Compound & Symmetry & Case & Method & Remark & Result \\
\hline
orthorhombic AgO6Pd2Pt & Cmmm & - & GGA-PBEsol & - & density of states within about 0.4 eV of the Fermi level 0.362 states/eV per atom; energy of mixing from Pt3AgO6 and Pd3AgO6 in the Cmmm structure 5.854 meV/atom \\
BaCaZn2Sn2 & C2/m & - & r²SCAN & doubtful: it relaxed to a cell whose proportions differ from the given one's by over 8% & density of states within about 0.4 eV of the Fermi level 0.214 states/eV per atom \\
hexagonal Al2CaSi2 & P63/mmc & - & HSE & - & density of states within about 0.4 eV of the Fermi level 0.105 states/eV per atom \\
orthorhombic Cu3GaLa2 & Fmmm & neutral La-on-Ga antisite, supercell of 36 atoms & r2SCAN+SOC & - & density of states within about 0.4 eV of the Fermi level 0.800 states/eV per atom \\
orthorhombic CaGa3Pt4Sr2 & C222 & Co atom occupying a Pt lattice site (site 3 of 3), 1 out of 12 & HSE & - & density of states within about 0.4 eV of the Fermi level 0.391 states/eV per atom \\
trigonal N6Nb3TiZr2 & P3m1 & B atom occupying a N lattice site (site 3 of 6), 1 out of 24 & HSE & - & density of states within about 0.4 eV of the Fermi level 0.287 states/eV per atom \\
triclinic Cu2RuSc8 & P-1 & - & r²SCAN & - & density of states within about 0.4 eV of the Fermi level 0.718 states/eV per atom \\
tetragonal Ag15BiIn4 & P4/mmm & neutral In vacancy (site 2 of 2), supercell of 40 atoms & GGA-PBEsol & - & density of states within about 0.4 eV of the Fermi level 0.310 states/eV per atom \\
tetragonal LaMg2Si2 & I4/mmm & - & mBEEF & - & density of states within about 0.4 eV of the Fermi level 0.411 states/eV per atom \\
hexagonal NbSe2 & P63/mmc & Li atom occupying a Nb lattice site (site 1 of 2), 1 out of 12 & rVV10 & - & density of states within about 0.4 eV of the Fermi level 0.647 states/eV per atom \\
Sc2ZrNiCu2Ga3 & Amm2 & - & GGA-PBEsol & - & density of states within about 0.4 eV of the Fermi level 0.525 states/eV per atom; highest zone-centre vibration of the computed cell 249.3 cm⁻¹ \\
HfZr2AlN & Cmcm & - & DFT-LDA & - & density of states within about 0.4 eV of the Fermi level 0.600 states/eV per atom \\
trigonal CaInZn & P31m & - & r2SCAN+rVV10 & - & density of states within about 0.4 eV of the Fermi level 0.545 states/eV per atom \\
BaSr3Ir2O8 & Amm2 & - & GGA-PBEsol & - & density of states within about 0.4 eV of the Fermi level 0.446 states/eV per atom \\
orthorhombic Co3GeNiSi & Pmn21 & - & DFT-LDA & - & density of states within about 0.4 eV of the Fermi level 0.891 states/eV per atom; spin polarisation near the Fermi level -28.31 %; largest spin moment on one atom 0.641 μB \\
tetragonal O5Ti4 & I4/m & Cd atom occupying a Ti lattice site, dopant: Cd, 25% & GGA-PBEsol & - & density of states within about 0.4 eV of the Fermi level 0.427 states/eV per atom \\
Ti3AlB4 & Pmmm & neutral Ti vacancy (12-fold site), 32-atom cell & r2SCAN+rVV10 & - & density of states within about 0.4 eV of the Fermi level 0.366 states/eV per atom \\
trigonal Al5As3BN3 & P3m1 & - & optB88-vdW & - & density of states within about 0.4 eV of the Fermi level 0.098 states/eV per atom \\
Au3Ag5In4 & P3m1 & neutral In-on-Ag antisite (next to 12 Ag), 48-atom cell & HSE & - & density of states within about 0.4 eV of the Fermi level 0.272 states/eV per atom \\
HfCo2BGe & I4mm & - & r²SCAN & - & density of states within about 0.4 eV of the Fermi level 0.445 states/eV per atom \\
orthorhombic MnTaV & Imma & neutral vanadium-on-Ta antisite, supercell of 36 atoms & r²SCAN & doubtful: the cells may be in different spin or electronic states, so their differences needn't come from the stated change & density of states within about 0.4 eV of the Fermi level 0.727 states/eV per atom \\
tetragonal Ge7Ir5 & I4mm & - & HSE & - & density of states within about 0.4 eV of the Fermi level 0.320 states/eV per atom \\
CrRh6Pd & P4/mmm & - & GGA-PBEsol & - & density of states within about 0.4 eV of the Fermi level 1.166 states/eV per atom; spin polarisation near the Fermi level 9.92 %; largest spin moment on one atom 1.134 μB \\
monoclinic InS2Se2Ta2 & Cm & neutral Se-on-In antisite, supercell of 35 atoms & HSE & - & density of states within about 0.4 eV of the Fermi level 0.346 states/eV per atom \\